We ran r2SCAN+U on CaVO₂ [No. 166] and found that its net magnetization after relaxing the spin orientations is 0.00 T and its energy of the FM state above the lowest magnetic order (collinear or noncollinear) is 136 meV per magnetic atom.